Computed values

Ga3BP2Sb2 [Cm], +1.5% shear strain between [100] and [010] by r2SCAN -> average distance from each atom to its closest neighbor 2.288 angstrom, shortest Ga–neighbor distance in the first coordination shell 2.341 angstrom, maximum first-shell bond length around gallium 2.658 angstrom
In₃S₄ [Fd3̄m], +2% biaxial (001) strain at constant perpendicular cell length by r2SCAN -> average distance from each atom to its closest neighbor 2.629 angstrom, shortest S–neighbor distance in the first coordination shell 2.607 angstrom, maximum first-shell bond length around sulfur 2.707 angstrom
CrMn2Co [Fm-3m], +2.4% biaxial strain in the (110) plane, other dimensions held by PBEsol (remark: doubtful) -> average distance from each atom to its closest neighbor 2.457 angstrom, shortest Mn–neighbor distance in the first coordination shell 2.456 angstrom, maximum first-shell bond length around manganese 2.500 angstrom
V₂Ti₃C₃N₂ [I4/mmm], using the Hf₃V₂C₃N₂ cell parameters by r2SCAN -> average distance from each atom to its closest neighbor 2.146 angstrom, average nearest-neighbor distance at the 6-coordinate Ti site 2.230 angstrom